cubic Ir (space group Fm-3m), F interstitial migration, at the highest saddle for diffusion in three dimensions, F next to 6 Ir by r²SCAN => Bader charge on F -0.67 e, V_Bader(F) 6.5 Å³
reduced-density amorphous InGaZnO4 (ρ = 5.24 g cm⁻³), Ga atom (bonded to 4 O at 1.81 to 1.88 Å), defect-free, quenched sample 2 by LAK on r2SCAN geometries (remark: such values missed their lab check; a learned potential made the glass) => nuclear quadrupole coupling constant C_Q of ⁷¹Ga 13.5 MHz
isolated Ti⁰–Ge⁰ atom pair, lowest electronic state found, relative to the separate atoms by scalar-relativistic r2SCAN (remark: not checked against measurements) => E_int at R = 0.6 Å 658.6 eV, E_int at R = 0.7 Å 391.5 eV, E_int at R = 0.8 Å 247.1 eV
the gas-phase dissociation SeMe⁺ → Se + CH3⁺ by ωB97M-V//ωB97X-D3(BJ) (remark: not checked against measurements) => dissociation energy (T = 0 K) 3.58 eV
HfZrO4 (space group Pc), interstitial Zn, an ordered alloy, in the lowest form on its migration path by GGA-PBEsol (remark: a rival form or path lies close; not checked against measurements) => relaxation volume in charge state +2 with the Fermi level at the valence band maximum 11.1 Å³, defect relaxation volume in charge state +2 at E_F = E_CBM 15.6 Å³
tetragonal Al2Cu (space group I4/mcm), Ti_Al-H_i pair, θ phase structure, 96-site supercell, 3.49 Å apart, sharing no host neighbours, H beside 2 Al by r²SCAN => shortest hydrogen-aluminum distance 1.63 Å
clean copper (111) surface, reaction Ru(EtCp)2 → Ru(EtCp)* + EtCp* (Ru(EtCp)2 = bis(ethylcyclopentadienyl)ruthenium) at a full inhibitor layer of hexanethiol (bound by HexSH → C6H13S* + ½ H2; 6.1 per nm²), less one molecule per cell,, 1.48 nm² cell by rev-vdW-DF2//r2SCAN+rVV10 (remark: not checked against measurements; from a constrained structure, not a true saddle; the inhibitors move aside, over an unknown barrier) => saddle-point energy relative to the isolated reactants 5.97 eV, energy barrier with respect to the adsorbed state 6.51 eV, inhibitor-induced shift in transition-state energy (inhibited minus uninhibited surface, each at its best site) 5.87 eV
NMe3 adsorbed on bare Co(0001), coverage 1.19 per nm², intact by r2SCAN+rVV10 => minimum N-Co distance between adsorbate N and surface Co 2.19 Å, largest Δd(C-N) on adsorption 0.026 Å
amorphous SiO2 with 4.1 OH per nm², carrying the product of O-H* + Mo(C6H6)2 → O-Mo(C6H6)(C6H6·H)*, H2 adsorbed, 1.45 nm² cell by ωB97M-V//r2SCAN+rVV10 (remark: not checked against measurements; one patch of a glass that a learned potential made; the precursor's own reaction is doubtful; the slab has a lower form) => energy change on adsorption of the intact molecule (negative if bound) -0.11 eV
Al2MgO4 spinel (space group Fd-3m), As_O defect by r2SCAN with HSE06 band edges (remark: this method missed its lab check on levels) => zero-phonon line for hole capture in charge state -1 4.38 eV, lattice relaxation energy for hole capture by the -1 charge state 1.21 eV, mean energy of the phonons coupled to hole capture by a centre of charge -1 76 meV, Huang–Rhys factor (lower bound) for hole capture in the -1 charge state 16.0, classical barrier for nonradiative hole capture in charge state -1 2.08 eV, emission FWHM at 300 K for hole capture in charge state -1 0.75 eV
isolated Na⁰–Ar⁰ atom pair, lowest electronic state found, head-on collision, by centre-of-mass energy by scalar-relativistic ωB97M-V (remark: not checked against measurements) => r_min(E = 1000 eV) 0.3935 Å, r_min(E = 3000 eV) 0.2386 Å
a-Al2O3 with an OH site density of 7.2 sites/nm², reaction OH* + Si(nBu)(OH)3 → C4H11O3Si* + H2O (Si(nBu)(OH)3 = butyltrihydroxysilane), 1.11 nm² cell by r2SCAN+rVV10 (remark: this method missed its lab check on barriers; one patch of a glass that a learned potential made; the slab has a lower form) => energy barrier with respect to the adsorbed state 0.55 eV, saddle-point energy relative to the isolated reactants -1.50 eV
reaction Ru(dmbd)(CO)3* → Ru(CH3C(CH)C(CH2)CH3)(CO)3* + H* on Ru/Si-terminated CsCl-type RuSi(110), dmbd: 2,3-dimethylbutadiene by harmonic transition-state theory on RPBE//rev-vdW-DF2 (remark: the barrier may be too low, as DFT didn't follow the whole path) => 300 °C reverse rate constant per site at unit coverages, log10(k/s⁻¹) 3.6, log10 of the reactive sticking coefficient at 300 °C -20.4
an O vacancy in amorphous In-Zn oxide (In:Zn = 2:1), 168-atom sample no. 3 by r²SCAN (remark: a learned potential made the glass; not checked against measurements; the RPA puts such levels lower in energy; corrected for the glass's own relaxation; the neutral vacancy may ionise in a larger cell) => defect level +2/0 below E_C (positive = below the CBM), with each charge state at its minimum-energy site -0.51 eV
mono-Cl-terminated Ge(111), one Cl per top-layer Ge, etch step (*Ge)GeCl3 → *GeCl + GeCl2(g) (GeCl2 leaving; once the site has reacted with 2 HCl), 1.25 nm² cell by HSE06-D3(BJ)//r2SCAN+rVV10 with a CCSD(T) cluster correction (remark: r2SCAN+rVV10 missed its lab check on desorption; includes the strain of a crowded layer) => reaction energy to the separated products -0.04 eV, ΔE_des of the gaseous product 0.40 eV
reaction Mo((CH3)3CN)(N(CH3)2)* → Mo((CH3)3CN)* + N(CH3)2* on Si-terminated Mo3Si(110) by harmonic transition-state theory on optB88-vdW//rev-vdW-DF2 (remark: the same calculation in rev-vdW-DF2 missed its lab check on barriers) => log10 of the forward rate constant in s⁻¹ at 200 °C 2.1, log10 of the forward rate constant in s⁻¹ at 300 °C 4.0, log10 of the forward rate constant in s⁻¹ at 400 °C 5.3, 300 °C reverse rate constant per site at unit coverages, log10(k/s⁻¹) 7.7